Calculated properties

reaction TaHCp2* → TaH(Cp)* + (Cp)* on N-terminated ε-TaN(10-11) | RPBE//rev-vdW-DF2 (remark: an adsorbate's ring lies on the surface, and has nearly left its metal) | intrinsic activation energy of the surface step, from the adsorbed reactant: 0.41 eV
reaction Ru(CH2CHCH2)2(cod)* → Ru(CH2CHCH2)(cod)* + CH2CHCH2* on Ru(0001) precovered with 7.5 CO per nm², 1.59 nm² cell, cod: 1,5-cyclooctadiene | rev-vdW-DF2 (remark: this method missed its lab check on clean surfaces' barriers; the barrier may be too high, as the path starts above the reactants' lowest state; the saddle has no imaginary mode on a rigid slab; a lower path may have been missed; the saddle is mainly another motion than the bond's breaking) | intrinsic activation energy of the surface step, from the adsorbed reactant: 0.74 eV
the reaction BF2* → BF* + F* on Rh(100) | r2SCAN+rVV10//rev-vdW-DF2 (remark: the same calculation in rev-vdW-DF2 missed its lab check) | intrinsic activation energy of the surface step, from the adsorbed reactant: 0.66 eV
AlH(CH3)2(ads) → Al(CH3)2(ads) + H(ads) on Al/Cu-terminated θ-CuAl2(101) | rev-vdW-DF2 (remark: this method missed its lab check; it probably has a faster way to split) | intrinsic activation energy of the surface step, from the adsorbed reactant: 0.13 eV | transition-state energy relative to the gas-phase reactant: -1.24 eV